[DFT-r2SCAN] Nb2Ni5Cu in Pmm2, orthorhombic, (100) facet, slab: large: H adsorption energy (r2SCAN) = -0.86 eV, N adsorption energy (r2SCAN) = -1.08 eV, hydrogen adsorption energy minus nitrogen adsorption energy with the r2SCAN meta-GGA functional = 0.22 eV
[DFT-r2SCAN] Cu3Cd2Ga in R-3m, rhombohedral, (10-11) facet: H adsorption energy (r2SCAN) = -0.15 eV
[DFT-r2SCAN] Fe3Co in P4/mmm, (102) surface: H adsorption energy (r2SCAN) = -0.74 eV, N adsorption energy (r2SCAN) = -0.96 eV, hydrogen adsorption energy minus nitrogen adsorption energy with the r2SCAN meta-GGA functional = 0.22 eV
[DFT-r2SCAN] Cu11Au7Si2 in C2/m, monoclinic, (100) facet, slab: large: H adsorption energy (r2SCAN) = -0.04 eV, O adsorption energy (r2SCAN) = 1.86 eV, hydrogen adsorption energy minus oxygen adsorption energy with the r2SCAN meta-GGA functional = -1.91 eV
[DFT-r2SCAN] Cs3NaAu in Cmcm, orthorhombic, (021) facet: H adsorption energy (r2SCAN) = -0.26 eV, CO adsorption energy (r2SCAN) = -0.65 eV, ΔE(H*) − ΔE(CO*) computed with r2SCAN = 0.39 eV
[DFT-r2SCAN] Ti2TaC3 in Cmmm, orthorhombic, (001) facet, slab: large: H adsorption energy (r2SCAN) = -0.41 eV
[DFT-r2SCAN] LaMgPdGe2 in I-4m2, tetragonal, (103) facet: H adsorption energy (r2SCAN) = -0.13 eV, CO adsorption energy (r2SCAN) = -0.89 eV, ΔE(H*) − ΔE(CO*) computed with r2SCAN = 0.77 eV
[DFT-r2SCAN] Ru3IrGa3Si2 in I4mm, tetragonal, (001) facet, slab: large: H adsorption energy (r2SCAN) = -0.31 eV, CO adsorption energy (r2SCAN) = -1.09 eV, ΔE(H*) − ΔE(CO*) computed with r2SCAN = 0.78 eV
[DFT-r2SCAN] MnP-type FeAs in Pnma, orthorhombic, (011) facet, slab: large: H adsorption energy (r2SCAN) = 0.01 eV, CO adsorption energy (r2SCAN) = -1.13 eV, ΔE(H*) − ΔE(CO*) computed with r2SCAN = 1.14 eV
[DFT-r2SCAN] YTa3C4 in R-3m, rhombohedral, (01-18) facet: H adsorption energy (r2SCAN) = -0.71 eV
[DFT-r2SCAN] SrNiSi in P213, (210) surface, slab: large: H adsorption energy (r2SCAN) = -0.80 eV, N adsorption energy (r2SCAN) = -1.20 eV, hydrogen adsorption energy minus nitrogen adsorption energy with the r2SCAN meta-GGA functional = 0.40 eV
[DFT-r2SCAN] Sc3Zr4CuSi5AsS5 in Cmcm, orthorhombic, (010) facet, slab: large: H adsorption energy (r2SCAN) = 0.15 eV, CO adsorption energy (r2SCAN) = -0.70 eV, ΔE(H*) − ΔE(CO*) computed with r2SCAN = 0.85 eV
[DFT-r2SCAN] Zn5Ga16Ge3As24 in P2, monoclinic, (001) facet, slab: large: H adsorption energy (r2SCAN) = -0.68 eV, O adsorption energy (r2SCAN) = 0.90 eV, hydrogen adsorption energy minus oxygen adsorption energy with the r2SCAN meta-GGA functional = -1.58 eV
[DFT-r2SCAN] Zr2MoCN in P4/nmm, tetragonal, (001) facet: H adsorption energy (r2SCAN) = -0.24 eV
[DFT-r2SCAN] Ta8W4AsS23 in Cm, monoclinic, (001) facet, slab: large: H adsorption energy (r2SCAN) = -0.65 eV
[DFT-r2SCAN] NaLuPt6Ag2B2 in Amm2, orthorhombic, (001) facet: H adsorption energy (r2SCAN) = -0.29 eV, S adsorption energy (r2SCAN) = -1.29 eV, hydrogen adsorption energy minus sulfur adsorption energy with the r2SCAN meta-GGA functional = 0.99 eV